crystal; space group; method; result
Ca2Pt3Ge2; C2/m, monoclinic; r²SCAN; "R(450 nm) 43 %; R(550 nm) 44 %; R(633 nm) 52 %; R(650 nm) 53 %"
Sr2GdO4; Pbam; HSE06; CBM effective mass 2.30 mₑ
KAlBr6; P1; r²SCAN+rVV10 shifted to the HSE06 gap; "theoretical onset energy in excess of the band gap Eg 0.09 eV; direct-transition absorption onset at α = 10 × 10⁴ cm⁻¹ 3.53 eV; α_dir(589 nm) 0.00 per μm; ideal PCE at 0.5 μm absorber thickness (direct transitions only) 1.5 %"
FeV5O12; P1, triclinic; r²SCAN+U; "hole effective mass along a direction 6° from [011] 1.5 mₑ; hole effective mass along a direction 4° from [01−1] 2.0 mₑ; hole effective mass mh* at 6° from the (100) normal 13 mₑ"